Calculated properties

When Sr2Ir4AlGe3 (#115) is calculated with DFT (r2SCAN), the electrons per atom (filled shells, Ge 4p) is 2.9 and the band centre from the Fermi level (filled shells, Ge 4p) is -4.02 eV.
We ran DFT (r2SCAN) on Ta4CuGe (P4/mcc) and found that its mean interband ε2 from 800 to 2500 nm is 32.
We ran r2SCAN+rVV10 on Cs2HgGaI3 (#71) and found that its field gradient Vzz (Cs) is -0.28 ×10²¹ V/m², its field gradient's asymmetry (Cs) is 0.60, its quadrupole coupling size (Cs) is 0.023 MHz, its highest NQR line (Cs) is 0.005 MHz, its field gradient Vzz (Ga) is -20.1 ×10²¹ V/m² and its field gradient's asymmetry (Ga) is 0.13.
When La2ScPt4Ga3 (P-4m2) is calculated with DFT (r2SCAN), the theoretical band gap is 0.00 eV.
When Cs5RbZnFeO5 (#8) is calculated with hybrid DFT (HSE06), the sizes of the largest moments within atomic spheres (Fe) is 3.29 μB and the sizes of the largest moments within atomic spheres (O) is 0.14 μB.
When Ti3MoC4 (R-3m) is calculated with DFT (r2SCAN), the mean Bader basin volume (Ti) is 7.8 Å³, the mean Bader basin volume (Mo) is 10.9 Å³ and the mean Bader basin volume (C) is 11.8 Å³.
We ran r2SCAN+U on CsRb2CrO4 (#121) and found that its electron density of states mass is 1.6 m_e, its effective density of conduction states at 300 K is 5e+19 per cm³, its distance to the next conduction band of its spin is 1.64 eV, its distance to the conduction bottom of the other spin is 0.85 eV, its hole mass is 9.9 m_e and its hole density of states mass is 9.6 m_e.
We ran r2SCAN+U on ZnInTiF6 (C2/c) and found that its energy above hull is 56 meV/atom and its density is 3.81 g/cm³.
When Rb4CuAuAs2 (#12) is calculated with r2SCAN with spin–orbit coupling, the r2SCAN gap with the coupling is 1.26 eV.
When TiNbMn (#74) is calculated with DFT (r2SCAN), the quadrupole coupling size (Nb) is 55.9 MHz, the highest NQR line (Nb) is 9.21 MHz, the field gradient Vzz (Mn) is -1.44 ×10²¹ V/m², the field gradient's asymmetry (Mn) is 0.03, the quadrupole coupling size (Mn) is 11.5 MHz and the highest NQR line (Mn) is 3.44 MHz.
When CuCr2Te4 (Fd-3m) is calculated with hybrid DFT (HSE06), the theoretical band gap is 0.00 eV.
We ran hybrid DFT (HSE06) on C7H10I2N2OSe (#2) and found that its theoretical least direct gap is 2.97 eV, its theoretical band gap with spin-orbit coupling is 2.78 eV and its theoretical least direct gap with spin-orbit coupling is 2.78 eV.